DFT results

Compound; Symmetry; Case; Theory; Result
Zr8CN2; C2/m; (110) surface, ending in half a plane of C over Zr; r2SCAN; surface relaxation Δz of the outer C atoms (relative to the slab center, outward positive) -2.11 Å
Mg2RhPt; Fm-3m; (100) surface, ending in half a plane of RhPt over 2 Mg; r2SCAN; "surface relaxation Δz of the outer Rh atoms (relative to the slab center, outward positive) -0.23 Å; surface relaxation Δz of the outer Pt atoms (relative to the slab center, outward positive) -0.24 Å"
SmTiO₃Cl; C2/m, #12; (100) facet, top layer O, then TiCl; r2SCAN; surface relaxation Δz of the outer O atoms (relative to the slab center, outward positive) 0.11 Å
NaCl-type NdBi; -; (111) facet, top layer a half layer of Bi, then Nd; r²SCAN+rVV10; surface relaxation Δz of the outer Bi atoms (relative to the slab center, outward positive) -0.05 Å
Th(C₂O₄)₂·2H₂O; C2/c, #15; (100) facet, top layer H, then H, a half layer of O and O; r²SCAN+rVV10; surface relaxation Δz of the outer H atoms (relative to the slab center, outward positive) -0.15 Å
orthorhombic LaGaO₃; -; (100) facet, top layer O, then LaGaO; r2SCAN; surface relaxation Δz of the outer O atoms (relative to the slab center, outward positive) -0.26 Å
L12 MnZn₃; -; (110) facet, top layer a half layer of MnZn, then 2 Zn; r2SCAN; "surface relaxation Δz of the outer Mn atoms (relative to the slab center, outward positive) 0.00 Å; surface relaxation Δz of the outer Zn atoms (relative to the slab center, outward positive) -0.06 Å"
β-BaZn₂P₂; -; (101) facet, top layer a half layer of Ba, then Zn; r2SCAN; surface relaxation Δz of the outer Ba atoms (relative to the slab center, outward positive) -0.37 Å